Calculated properties

Q: What does ωB97M-V/SMD//B3LYP-D4 with no outer waters give for [SbF(OH)₅]− in water (singlet octahedral complex)?
A: The HOMO energy level (E_HOMO) is -10.879 eV, the energy of the lowest unoccupied molecular orbital (which may be diffuse) is 0.353 eV, the solvation energy ΔE_solv in implicit solvent is -305.0 kJ/mol and the μ (center-of-mass origin) is 6.11 D.

Q: What does ωB97M-V/SMD//B3LYP-D4 with no outer waters give for the aqueous [GaCl₆]³⁻ ion (singlet octahedral complex)?
A: The HOMO energy level (E_HOMO) is -8.684 eV, the energy of the lowest unoccupied molecular orbital (which may be diffuse) is 0.534 eV, the solvation energy ΔE_solv in implicit solvent is -1488.0 kJ/mol and the μ (center-of-mass origin) is 0.02 D.

Q: What does ωB97M-V/SMD//B3LYP-D4 with no outer waters give for aqueous [Ba(C2H3O2)(H2O)7]⁺ (distorted dodecahedral, singlet, ligand bound by 1 carboxyl O; ligand, in any protonation state: acetate)?
A: The HOMO energy level (E_HOMO) is -10.063 eV, the energy of the lowest unoccupied molecular orbital (which may be diffuse) is 0.264 eV, the solvation energy ΔE_solv in implicit solvent is -334.0 kJ/mol and the μ (center-of-mass origin) is 16.58 D.

Task: estimate the ωB97M-V/SMD//B3LYP-D4 with no outer waters result for [Al(CH₃O₃S)(H₂O)₅]²⁺ dissolved in water (octahedral, singlet, ligand bound by 1 sulfuryl O; ligand, in any protonation state: methanesulfonate).
Answer: HOMO energy level (E_HOMO) -11.218 eV, energy of the lowest unoccupied molecular orbital (which may be diffuse) 0.271 eV, solvation energy ΔE_solv in implicit solvent -1074.9 kJ/mol and μ (center-of-mass origin) 27.30 D

Task: estimate the ωB97M-V/SMD//B3LYP-D4 with no outer waters result for [Zr(C₃H₂O₄)(OH)₃(H₂O)]− in water (distorted octahedral, singlet, ligand bound by 2 carboxyl O; ligand, in any protonation state: malonate).
Answer: HOMO energy level (E_HOMO) -9.938 eV, energy of the lowest unoccupied molecular orbital (which may be diffuse) 0.692 eV, solvation energy ΔE_solv in implicit solvent -337.5 kJ/mol and μ (center-of-mass origin) 12.15 D

Q: What does ωB97M-V/SMD//B3LYP-D4 with no outer waters give for [WO₂(C₂H₃O₂)(OH)₂(H₂O)]− in water (distorted octahedral, singlet, ligand bound by 1 carboxyl O; ligand, in any protonation state: acetate)?
A: The HOMO energy level (E_HOMO) is -10.377 eV, the energy of the lowest unoccupied molecular orbital (which may be diffuse) is 0.893 eV, the solvation energy ΔE_solv in implicit solvent is -287.7 kJ/mol and the μ (center-of-mass origin) is 7.62 D.

Task: estimate the ωB97M-V/SMD//B3LYP-D4 with no outer waters result for the monocation [Hg(C₆H₅N₃)(OH)(H₂O)₂]⁺ in water solution (distorted seesaw, singlet, ligand bound by 1 ring N, protonated at ring N; ligand, in any protonation state: benzotriazole).
Answer: HOMO energy level (E_HOMO) -9.517 eV, energy of the lowest unoccupied molecular orbital (which may be diffuse) -0.081 eV, solvation energy ΔE_solv in implicit solvent -297.4 kJ/mol and μ (center-of-mass origin) 11.75 D

Task: estimate the ωB97M-V/SMD//B3LYP-D4 with no outer waters result for the [AsO₂(HO₂)₂(OH)]²⁻ dianion in the aqueous phase (trigonal bipyramidal, singlet, ligand bound by 2 O, protonated at O ×2; ligand, in any protonation state: peroxide).
Answer: HOMO energy level (E_HOMO) -9.150 eV, energy of the lowest unoccupied molecular orbital (which may be diffuse) 0.963 eV, solvation energy ΔE_solv in implicit solvent -885.4 kJ/mol and μ (center-of-mass origin) 3.16 D

Q: What does ωB97M-V/SMD//B3LYP-D4 with no outer waters give for the aqueous [PO₄]³⁻ ion (tetrahedral configuration, multiplicity 1)?
A: The HOMO energy level (E_HOMO) is -8.245 eV, the energy of the lowest unoccupied molecular orbital (which may be diffuse) is 1.327 eV, the solvation energy ΔE_solv in implicit solvent is -2167.7 kJ/mol and the μ (center-of-mass origin) is 0.00 D.

Q: What does ωB97M-V/SMD//B3LYP-D4 with no outer waters give for [ZnF(OH)(H₂O)₃] in aqueous solution (trigonal-bipyramidal geometry, singlet state)?
A: The HOMO energy level (E_HOMO) is -10.137 eV, the energy of the lowest unoccupied molecular orbital (which may be diffuse) is 0.623 eV, the solvation energy ΔE_solv in implicit solvent is -208.3 kJ/mol and the total dipole moment is 12.60 D.

Q: What does ωB97M-V/SMD//B3LYP-D4 with no outer waters give for [Zr(C₃H₂O₄)₂(H₂O)₄] in aqueous solution (square antiprismatic, singlet, ligand bound by 4 carboxyl O; ligand, in any protonation state: malonate)?
A: The HOMO energy level (E_HOMO) is -10.080 eV, the energy of the lowest unoccupied molecular orbital (which may be diffuse) is 0.497 eV, the solvation energy ΔE_solv in implicit solvent is -368.9 kJ/mol and the total dipole moment is 29.24 D.

Q: What does ωB97M-V/SMD//B3LYP-D4 with no outer waters give for the [TiOF₄]²⁻ dianion in the aqueous phase (spin singlet, distorted square-pyramidal coordination)?
A: The HOMO energy level (E_HOMO) is -10.432 eV, the energy of the lowest unoccupied molecular orbital (which may be diffuse) is 0.978 eV, the solvation energy ΔE_solv in implicit solvent is -882.7 kJ/mol and the μ (center-of-mass origin) is 2.40 D.

Q: What does ωB97M-V/SMD//B3LYP-D4 with no outer waters give for [Hg(C₂H₃N₃)(H₂O)₅]²⁺ dissolved in water (octahedral, singlet, ligand bound by 1 ring N, protonated at ring N; ligand, in any protonation state: 1,2,4-triazole)?
A: The HOMO energy level (E_HOMO) is -10.882 eV, the energy of the lowest unoccupied molecular orbital (which may be diffuse) is -0.084 eV, the solvation energy ΔE_solv in implicit solvent is -817.4 kJ/mol and the μ (center-of-mass origin) is 8.59 D.

Task: estimate the ωB97M-V/SMD//B3LYP-D4 with no outer waters result for [Ru(C₂H₈N₂)(H₂O)₄]²⁺ dissolved in water (octahedral, singlet, ligand bound by 2 amine N; ligand, in any protonation state: ethylenediamine).
Answer: HOMO energy level (E_HOMO) -8.052 eV, energy of the lowest unoccupied molecular orbital (which may be diffuse) 0.451 eV, solvation energy ΔE_solv in implicit solvent -840.2 kJ/mol and μ (center-of-mass origin) 2.24 D

Q: What does ωB97M-V/SMD//B3LYP-D4 with no outer waters give for aqueous [Cr(NH2OH)(H2O)5]³⁺ (octahedral, quartet, ligand bound by 1 O on N, protonated at amine N; ligand, in any protonation state: hydroxylamine)?
A: The HOMO energy level (E_HOMO) is -11.084 eV, the energy of the lowest unoccupied molecular orbital (which may be diffuse) is -0.303 eV, the solvation energy ΔE_solv in implicit solvent is -1908.6 kJ/mol and the μ (center-of-mass origin) is 8.21 D.

Q: What does ωB97M-V/SMD//B3LYP-D4 with no outer waters give for [V(OH)(H₂O)₅]²⁺ dissolved in water (spin-1 octahedral complex)?
A: The HOMO energy level (E_HOMO) is -9.933 eV, the energy of the lowest unoccupied molecular orbital (which may be diffuse) is -0.239 eV, the solvation energy ΔE_solv in implicit solvent is -943.4 kJ/mol and the μ (center-of-mass origin) is 6.07 D.

Q: What does ωB97M-V/SMD//B3LYP-D4 with no outer waters give for [Ni(C₃H₄N₂)₂(H₂O)₄]²⁺ dissolved in water (octahedral, triplet, ligand bound by 2 ring N, protonated at ring N ×2; ligand, in any protonation state: imidazole)?
A: The HOMO energy level (E_HOMO) is -9.182 eV, the energy of the lowest unoccupied molecular orbital (which may be diffuse) is 0.516 eV, the solvation energy ΔE_solv in implicit solvent is -760.2 kJ/mol and the μ (center-of-mass origin) is 4.43 D.

Q: What does ωB97M-V/SMD//B3LYP-D4 with no outer waters give for aqueous [In(CH3S)(H2O)5]²⁺ (distorted octahedral, singlet, ligand bound by 1 thiol S; ligand, in any protonation state: methanethiolate)?
A: The HOMO energy level (E_HOMO) is -8.947 eV, the energy of the lowest unoccupied molecular orbital (which may be diffuse) is -0.068 eV, the solvation energy ΔE_solv in implicit solvent is -922.5 kJ/mol and the μ (center-of-mass origin) is 9.64 D.

Task: estimate the ωB97M-V/SMD//B3LYP-D4 with no outer waters result for [Fe(C₃H₂O₄)(OH)(H₂O)₃] in aqueous solution (octahedral, sextet, ligand bound by 2 carboxyl O; ligand, in any protonation state: malonate).
Answer: HOMO energy level (E_HOMO) -10.003 eV, energy of the lowest unoccupied molecular orbital (which may be diffuse) -0.880 eV, solvation energy ΔE_solv in implicit solvent -278.6 kJ/mol and total dipole moment 23.26 D

Q: What does ωB97M-V/SMD//B3LYP-D4 with no outer waters give for the monocation [Mg(C₂H₃O₂)(H₂O)₅]⁺ in water solution (octahedral, singlet, ligand bound by 1 carboxyl O; ligand, in any protonation state: acetate)?
A: The HOMO energy level (E_HOMO) is -10.234 eV, the energy of the lowest unoccupied molecular orbital (which may be diffuse) is 0.463 eV, the solvation energy ΔE_solv in implicit solvent is -345.3 kJ/mol and the μ (center-of-mass origin) is 14.81 D.

Q: What does ωB97M-V/SMD//B3LYP-D4 with no outer waters give for the aqueous species Al(C₆H₁₆NO₃)(OH)(H₂O)₄³⁺ (octahedral, singlet, ligand bound by 1 alcohol OH, protonated at alcohol O ×2, amine N and coordinated alcohol O; ligand, in any protonation state: triethanolamine)?
A: The HOMO energy level (E_HOMO) is -10.777 eV, the energy of the lowest unoccupied molecular orbital (which may be diffuse) is 0.362 eV, the solvation energy ΔE_solv in implicit solvent is -1645.6 kJ/mol and the μ (center-of-mass origin) is 7.26 D.

Q: What does ωB97M-V/SMD//B3LYP-D4 with no outer waters give for [Cu(C₆H₄O₂)(H₂O)₂] in aqueous solution (distorted tetrahedral, doublet, ligand bound by 2 phenolic O; ligand, in any protonation state: catecholate) (remark: a ligand is largely a radical, so the oxidation state is only formal)?
A: The HOMO energy level (E_HOMO) is -7.474 eV, the energy of the lowest unoccupied molecular orbital (which may be diffuse) is -1.273 eV, the solvation energy ΔE_solv in implicit solvent is -96.2 kJ/mol and the total dipole moment is 5.35 D.

Q: What does ωB97M-V/SMD//B3LYP-D4 with no outer waters give for [Hf(SO₄)₂(H₂O)₄] in aqueous solution (dodecahedral, singlet, ligand bound by 4 sulfuryl O; ligand, in any protonation state: sulfate)?
A: The HOMO energy level (E_HOMO) is -10.573 eV, the energy of the lowest unoccupied molecular orbital (which may be diffuse) is 0.476 eV, the solvation energy ΔE_solv in implicit solvent is -413.2 kJ/mol and the total dipole moment is 28.34 D.

Q: What does ωB97M-V/SMD//B3LYP-D4 with no outer waters give for [Si(C₃H₄O₃)(OH)₃]− in water (trigonal bipyramidal, singlet, ligand bound by 1 alcohol O and 1 carboxyl O; ligand, in any protonation state: L-lactate)?
A: The HOMO energy level (E_HOMO) is -9.873 eV, the energy of the lowest unoccupied molecular orbital (which may be diffuse) is 0.842 eV, the solvation energy ΔE_solv in implicit solvent is -265.5 kJ/mol and the μ (center-of-mass origin) is 4.47 D.